Crystal, Symmetry, Functional, Formation energy [eV/atom]
MgNaAs, P-6m2, PBEsol, -0.4
GaPt5, C2/m, PBEsol, -0.3
Zn3MgSr, I-4m2, r2SCAN, -0.2
ordered AlP0.6As0.4, C2, PBEsol, -0.5
Zn3Mg2Se3S2, Cm, MACE-MPA-0+D3(BJ) (machine-learned potential), -1.0
Ga3PSb2, P3m1, GAM, -0.2
AlCuMg2Se4, I-42m, PBEsol, -0.9
RuW2TiN2, Imm2, SevenNet-0 (machine-learned potential), -0.5
Ni8Ru, I4/mmm, HSE06, -0.1
MoZr2HfN4, Pmmm, r2SCAN, -1.6
Al3In5As4Sb4, R3m, r2SCAN+D4, -0.3
ZrHfSe2Te2, P-3m1, r2SCAN+rVV10, -1.3